Simulation summary

Formula, Case, Theory, Remark, Switching energy barrier [meV per 8-atom cell]
single-layer NbOI2 with the NbOI2 structure, "at -2% strain along the halogen-bridged axis with the other axis held, uniform polarization reversal at fixed lattice", HSE06 on r2SCAN+rVV10 geometries, not checked against measurements; not at this method's own saddle, 30.35